{"formula": "CaMgSnO4", "sg": "Imma", "case": "(001) surface, ending in Sn2O4 over Ca, from the bulk band edges", "xc": "HSE06", "electron affinity χ [eV]": 3.06}
{"formula": "monoclinic ordered CuAlTe1.5Se0.5(110) surface", "sg": "C2", "case": "outermost layer Cu, subsurface Te and Cu, from the bulk band edges", "xc": "HSE06", "electron affinity χ [eV]": 3.35}
{"formula": "triclinic Mn3Nb(PO4)4(01-1) surface", "sg": "P1", "case": "outermost layer half a plane of O, subsurface P and O, from the bulk band edges", "xc": "r²SCAN+U", "electron affinity χ [eV]": 7.05}
{"formula": "rhombohedral BaNi4O8(01-15) surface", "sg": "R-3m", "case": "outermost layer 2 O, subsurface 2 Ni, from the bulk band edges", "xc": "r2SCAN", "electron affinity χ [eV]": 5.73}
{"formula": "MgTeO4", "sg": "P2/c", "case": "(001) surface, ending in O over O and MgTe, from the bulk band edges", "xc": "HSE06", "electron affinity χ [eV]": 5.25}
{"formula": "orthorhombic SrGeOSe2(001) surface", "sg": "P212121", "case": "outermost layer Se, subsurface Sr, from the bulk band edges", "xc": "HSE06", "electron affinity χ [eV]": 2.51}
{"formula": "KNO3", "sg": "R3m", "case": "(11-20) surface, ending in O over KNO, from the bulk band edges", "xc": "r2SCAN", "electron affinity χ [eV]": 2.91}
{"formula": "tetragonal ordered Mg0.25Cd0.25Zn0.5S(110) surface", "sg": "I-42m", "case": "outermost layer MgCdS2, subsurface Zn2S2, from the bulk band edges", "xc": "r2SCAN", "electron affinity χ [eV]": 3.58}
{"formula": "hexagonal cuprous hydride (CuH)", "sg": "P63mc", "case": "(11-20)-oriented surface, outermost layer CuH, subsurface CuH, from the bulk band edges", "xc": "HSE06", "electron affinity χ [eV]": 3.49}
{"formula": "triclinic AgZn3InS5(021) surface", "sg": "P1", "case": "outermost layer AgZn3InS4, subsurface S, from the bulk band edges", "xc": "r2SCAN", "electron affinity χ [eV]": 4.33}
{"formula": "trigonal disodium hexafluorotitanate (Na2TiF6)", "sg": "P321", "case": "(11-20)-oriented surface, outermost layer 2 Na, subsurface 2 F, from the bulk band edges", "xc": "HSE06", "electron affinity χ [eV]": 2.81}
{"formula": "tetragonal Nb2Ir2InSb(001) surface", "sg": "I-42d", "case": "outermost layer half a plane of Ir, subsurface Nb2InSb, from the bulk band edges", "xc": "r2SCAN", "electron affinity χ [eV]": 3.96}